| formula | space group | case | method | remark | surface energy [J m⁻²] |
|---|---|---|---|---|---|
| La5YAg4(110) surface | P4/mmm, #123 | film 5.3 angstroms in thickness | DFT-PBEsol | - | 0.85 |
| Sc3RhGa3Si2 | P-62m | (10-10) surface, 5.7 Å film | PET-OMat-S (machine-learned potential) | - | 1.29 |
| VRh3(0001) surface | P63/mmc, #194 | film 8.5 angstroms in thickness | PET-OMat-S (machine-learned potential) | - | 2.11 |
| HgZn2S3 | Fdd2 | (010) surface, 17.6 Å film | DFT-PBEsol | - | 0.37 |
| Nb7Ru(100) surface | I4/mmm, #139 | film 11.4 angstroms in thickness | WC | doubtful: it includes the strain energy of another functional's geometry | 2.49 |
| RuNi2Al3(101) surface | P4/mmm, #123 | film 5.6 angstroms in thickness | BLYP | doubtful: it includes the strain energy of another functional's geometry | 1.87 |
| CaAu2AgZn2 | P-3m1 | (10-10) surface, 7.7 Å film | PET-OMAD-S (machine-learned potential) | - | 1.19 |
| Sc8RuCu2 | C2/m | (110) surface, 13.4 Å film | DFT-HSE06 | doubtful: it includes the strain energy of another functional's geometry | 1.58 |
| Nb4Ru5Ni(100) surface | C2/m, #12 | film 13.4 angstroms in thickness | DFT-r2SCAN | - | 2.74 |
| MgY2F8(001) surface | C2/m, #12 | film 8.6 angstroms in thickness | DFT-HSE06 | - | 0.62 |
| Sr4RhAg2 | C2/m | (110) surface, 8.8 Å film | DFT-HSE06 | doubtful: it includes the strain energy of another functional's geometry | 0.55 |
| SnPtO4 | I41md | (110) surface, 11.6 Å film | MACE-MPA-0 (machine-learned potential) | - | 1.23 |
| Ba2Pd6AlSb(11-20) surface | R-3m, #166 | film 6.8 angstroms in thickness | DFT-HSE06 | doubtful: it includes the strain energy of another functional's geometry | 0.78 |
| ordered CdSn0.5Ge0.5As2(100) surface | I-42m, #121 | film 11.8 angstroms in thickness | PET-OMat-S (machine-learned potential) | - | 0.52 |
| InBr2(001) surface | Pnna, #52 | film 5.2 angstroms in thickness | DFT-r2SCAN | - | 0.05 |
| ZnPo | F-43m | (110) surface, 20.0 Å film | DFT-PBEsol | - | 0.27 |
| ScFeIrRh(110) surface | F-43m, #216 | film 8.7 angstroms in thickness | BLYP | doubtful: it includes the strain energy of another functional's geometry | 1.27 |
| Ti3Fe2Pd(110) surface | P4/mmm, #123 | film 8.1 angstroms in thickness | r2SCAN+rVV10 | - | 2.59 |
| In2GeTe6(010) surface | C2/c, #15 | film 13.4 angstroms in thickness | DFT-HSE06 | doubtful: it includes the strain energy of another functional's geometry | 0.27 |
| SrIr2SnSb | P4/nmm | (100) surface, 6.6 Å film | DFT-r2SCAN | - | 0.98 |
| ordered Ge2.5Si1.5C(010) surface | Imm2, #44 | film 5.4 angstroms in thickness | DFT-PBEsol | - | 0.94 |
| PdAuSnBi(11-20) surface | P3m1, #156 | film 8.6 angstroms in thickness | DFT-r2SCAN | - | 0.71 |
| In2S(10-10) surface | P31m, #157 | film 5.7 angstroms in thickness | DFT-r2SCAN | - | 0.26 |
| HfZr2N(11-20) surface | R-3m, #166 | film 4.8 angstroms in thickness | DFT-HSE06 | doubtful: it includes the strain energy of another functional's geometry | 2.02 |